At the PBE level, the (1 0 0) face of tetragonal yttrium nickel silicide (YNi2Si2) (I4/mmm) (7.9 Å film) shows a surface energy σ of 1.8 J/m^2. At the PBE+D3(BJ) level, an ultrathin sheet of trigonal HfSSe (P3m1) (2 layers) shows an electron affinity (EA) of 5.1 eV. According to PBE, the (0 0 1) face of monoclinic FeTi2S2Se2 (C2/m) (10.5 Å film) (remark: doubtful) has a DOS near EF (about ±0.2 eV) of 0.519 states/eV per atom. At the HSE06@PBE level, Li-site Na in α-LiAlO2 (1 in 16) shows a theoretical largest energy gap near the Fermi level of 8.574 eV and a theoretical highest occupied to lowest unoccupied eigenvalue gap of 8.574 eV.